Formula & Symmetry & Case & Method & Remark & Result \\
\hline
TiTaB$_{2}$ (titanium tantalum boride) & Amm2 & - & r2SCAN meta-GGA & - & mean atomic volume 11 Å³/atom \\
BaMoO4 & Pnma & (210) surface, against: GaAs & band alignment (HSE06, as a correction to r²SCAN+U) & the crystal distorts in a learned potential & HSE06 conduction band offset relative to GaAs 1.01 eV; hole barrier height Φ$_{h}$ from GaAs (HSE06) 3.53 eV; limiting energy barrier from GaAs at the lowest-energy facet with the HSE06 hybrid functional 1.01 eV \\
ScHf$_{2}$PtGeSi & Cmcm & - & r2SCAN meta-GGA & - & formation energy per atom -0.9 eV per atom \\
KAc$_{3}$Te$_{4}$ (potassium actinium telluride) & P6$_{3}$/mmc & - & r²SCAN+rVV10 & - & density 6.56 g/cm³; signed distance to the hull of all other phases (positive above) 13 meV atom⁻¹; atomization energy per atom 4.56 eV per atom; DOS(E$_{F}$) 0.40 per eV per atom \\
Li$_{7}$AlNb$_{2}$O$_{10}$ (lithium aluminum niobium oxide) & P2/c & - & HSE06 hybrid DFT & - & calculated direct band gap 4.43 eV; calculated E$_{gap}$ with SO coupling 4.43 eV \\
Mn$_{3}$Ga$_{2}$O$_{8}$ (manganese gallium oxide) & C2/m & - & HSE06 hybrid DFT & - & maximum on-site magnetic moment 3.26 μ_B; J$_{s}$ 0.00 T; magnetic energy difference ΔE = E$_{other}$ − E$_{FM}$ (lowest-energy other order) -20 meV per magnetic atom \\
K$_{7}$Ba$_{8}$Nb$_{8}$(SH)S$_{31}$ & P1 & - & HSEsol & - & density 3.27 g/cm³; signed distance to the hull of all other phases (positive above) 17 meV atom⁻¹ \\
MgAl6SiAs8 & Pmn21 & (010) surface & r2SCAN meta-GGA & - & ionization potential 5.5 eV \\